second saddle point on the path by which water cleaves the Si–Ge bond of the SiGe model compound Si(GeH3)(OH)2-GeH3 in aqueous solution, 6 further explicit waters, in pure water, associative path; at this point: Si-Ge breaks and H transfer / ωB97M-V/SMD//B3LYP-D4 / Si-Ge Wiberg bond order (bond to the leaving group): 0.52 / intrinsic atomic orbital charge on the central Si: 1.35 e / intrinsic atomic orbital charge on the leaving Ge: -0.17 e